Q: What does r²SCAN give for GaZr4SiC2 in P-6m2 (under biaxial strain of +2.4% in the (10-10) plane, other dimensions fixed)?
A: The density of states within about 0.2 eV of the Fermi energy is 0.352 states/eV per atom, the energy difference ΔE with respect to the unstrained lattice is 19.58 meV per atom and the average in-plane normal stress (+ tensile, − compressive) is 7.463 GPa.

Q: What does HSE give for WMoTi4Se2Te10 in Cm (-3% uniaxial deformation along [010], cell otherwise fixed)?
A: The density of states within about 0.4 eV of the Fermi energy is 0.490 states/eV per atom.

Q: What does RPA@r2SCAN give for 1T-PtSe2 in P-3m1?
A: The energy relative to the P21/c phase is -96.12 meV per atom.

Q: What does PET-MAD-S 1.6 (machine-learned potential) give for Ag3Mg4Ge in R-3m?
A: The frequency of the lowest Γ-point optical mode (negative values denote imaginary frequencies) is 57.13 cm⁻¹.

Task: estimate the GGA-PBEsol result for Pt2Co3Fe3 in P4mm.
Answer: magnetic moment 1.7 μB per atom

Q: What does HSE06@PBE give for LiHSe in Pmc2_1?
A: The calculated electronic band gap is 3.6 eV.

Q: What does r²SCAN give for NiSi2P3 in Imm2 (+3% axial strain in the [001] direction)?
A: The density of states within about 0.2 eV of the Fermi energy is 0.198 states/eV per atom, the energy difference ΔE with respect to the unstrained lattice is 6.542 meV per atom and the σ_uniaxial (tensile > 0) is 4.267 GPa.

Task: estimate the TPSS result for InHf4C3 in P6_3/mmc.
Answer: formation energy -1.0 eV per atom

Q: What does BEEF-vdW give for AlPd3 in Pm-3m (using the Pd3Sn cell parameters)?
A: The bulk elastic modulus is 83 GPa.

Q: What does mBEEF give for Al4V in Im-3m?
A: The formation energy is 0.1 eV per atom.

Q: What does r²SCAN give for MgCd3Ga5 in Fmm2 (+1.2% shear strain between [100] and [001])?
A: The average nearest-neighbor distance is 2.933 Å, the smallest first-neighbour distance of magnesium is 2.952 Å and the distance from Mg to its farthest first-shell neighbor is 3.064 Å.

Q: What does CAM-B3LYP give for SnCuLu3Se7 in P6_3?
A: The calculated min. direct gap is 4.739 eV.